Calculated properties

r²SCAN + T-matrix and Boltzmann transport run on zinc blende SiC, Li_C, q = +3, Li relaxed off-site to a vacancy–interstitial-like geometry, no electron–phonon scattering, defect density 1e20 cm⁻³ (remark: this method missed its lab check on dopants that give free carriers; the defect's scattering is probably a little low; may not be converged in the phonon mesh) finished: reduction of the lattice thermal conductivity at 300 K = 57 %, added thermal resistivity at 300 K = 2.6 m K/kW